Computed values

SiH3SiH2SiH2 on a ScSi(010) surface terminated by both Sc and Si atoms (indexed with c < a < b)
functional: rev-vdW-DF2
remark: the program warned about an electronic state
nearest-neighbour Si_ads–Sc_surf distance: 2.77 Å
nearest-neighbour H_ads–Sc_surf distance: 1.97 Å
length of the longest Si-H bond within the adsorbed species: 1.71 Å
Si–Si bond length in the adsorbate: 2.36 Å